Simulation summary

| Crystal | Case | Functional | Magnetic moment within the SiCl's atomic spheres (at 9.69 fs) [μB] | Magnetic moment within the SiCl's atomic spheres (at 20.19 fs) [μB] | Magnetic moment within the SiCl's atomic spheres (at 33.98 fs) [μB] | Magnetic moment within the SiCl's atomic spheres (at 49.37 fs) [μB] | Magnetic moment within the SiCl's atomic spheres (at 69.17 fs) [μB] | Magnetic moment within the SiCl's atomic spheres (at 93.37 fs) [μB] |
|---|---|---|---|---|---|---|---|---|
| Si(111) with an on-top H monolayer (one per top Si) in which Cl replaces H at an areal density of 2.6 nm⁻² | recoil ejection of SiCl from the surface, kick along the outward normal to the group SiCl as a whole, which has 3 Si-Si bonds to the surface and whose Si lies 2.08 Å below the highest atom, 1.15 nm² cell at 0 K, one trajectory after a recoil of 9.603 eV | r2SCAN molecular dynamics | 0.00 | 0.00 | 0.00 | 0.16 | 0.12 | 0.23 |